Simulation summary

- a-B2Hf2O7/InAs heterojunction: r2SCAN with hybrid band edges (remark: a learned potential made the glass; this method failed its lab check) ΔEc (insulator relative to the semiconductor) 4.048 eV, ΔEv (semiconductor relative to the insulator) 3.04 eV
- film of WNi4 on AlP(001): r2SCAN with HSE06 band edges (remark: this method failed its lab check) electron Schottky barrier 0.66 eV, hole Schottky barrier 1.59 eV
- film of TiGe2 on ZnO(10-10): r2SCAN with HSE06 band edges (remark: this method failed its lab check) electron Schottky barrier -0.16 eV, hole Schottky barrier 2.66 eV
- rhombohedral InSe(0001) covered by TaN(10-10) (P-6m2): r2SCAN+rVV10 with HSE06 band edges (remark: this method failed a lab check: a barrier's change between two metals on one substrate) electron Schottky barrier 0.89 eV, hole Schottky barrier 0.23 eV
- Ni replacing Ti at the interface between C49-TiSi2(021) and Si(110), 1.19 x 10^14 cm^-2: hybrid DFT (HSE06) (remark: another sort of site lies lower; a nearly equal site gives another shift; an idealized interface; the same calculation in r2SCAN failed its lab check) electron barrier height 0.79 eV, p-type SBH 0.36 eV
- cubic Si(100) covered by monoclinic Ni3Sn4(001): r2SCAN+rVV10 with HSE06 band edges (remark: this method failed a lab check: a barrier's change between two metals on one substrate) electron Schottky barrier 0.75 eV, hole Schottky barrier 0.37 eV
- film of Rh2Ge on InP(001): r2SCAN with HSE06 band edges (remark: this method failed a lab check: a barrier's change between two contacts on one III–V crystal; this method failed a lab check: a barrier's change between two nitrides or other such compounds on Si or Ge) electron Schottky barrier 0.49 eV, hole Schottky barrier 0.84 eV
- Ni(111) on PbWO4(101) (scheelite structure): r2SCAN+rVV10 with HSE06 band edges electron Schottky barrier 2.00 eV
- Zr2Si on Si(110), with segregated N: r2SCAN with HSE06 band edges (remark: this method failed its lab check) electron Schottky barrier 0.33 eV, hole Schottky barrier 0.79 eV
- Fd-3m SrPd2(100) on Fm-3m MgS(100): r2SCAN+rVV10 with HSE06 band edges (remark: this method failed a lab check: a barrier's change between two metals on one substrate) electron Schottky barrier 1.07 eV, hole Schottky barrier 2.76 eV
- P-6m2 WN(10-10) on R-3m CuAlO2(01-12): r2SCAN+rVV10 with HSE06 band edges (remark: this method failed a lab check: a barrier's change between two metals on one substrate) electron Schottky barrier 1.85 eV, hole Schottky barrier 1.65 eV
- As_Si substitutional impurity at the interface between TiN(111) and 4H-SiC(0001), 3.05 x 10^14 cm^-2: DFT (r2SCAN) (remark: the cell has a built-in field; a lone dopant may differ; an idealized interface; this method failed its lab check on Si and Ge) electron barrier height 0.35 eV, p-type SBH 2.25 eV
- Fm-3m TiC(100) on C2/m ZnV2O6(201): r2SCAN+rVV10 with HSE06 band edges (remark: this method failed a lab check: a barrier's change between two metals on one substrate) electron Schottky barrier 0.46 eV, hole Schottky barrier 3.12 eV
- Bi(0001)/Ca-terminated orthorhombic perovskite-type CaSnO3(010) interface: r2SCAN+rVV10 with HSE06 band edges electron Schottky barrier 1.29 eV
- zircon-type ZrSiO4(110) covered by cubic BaNbO3(100): r2SCAN+rVV10 with HSE06 band edges (remark: this method failed a lab check: a barrier's change between two metals on one substrate) electron Schottky barrier 1.26 eV, hole Schottky barrier 5.23 eV
- film of ScNiGa2 on AlN(0001): r2SCAN with HSE06 band edges (remark: this method failed its lab check) electron Schottky barrier 3.20 eV, hole Schottky barrier 2.41 eV